Simulation summary

With PBEsol, we obtain for trigonal ordered Ga$_{0.75}$Al$_{0.25}$P$_{0.5}$Sb$_{0.5}$ (space group P3m1, #156) (remark: without LO-TO splitting) an ω$_{max}$(Γ) of 417 cm^-1.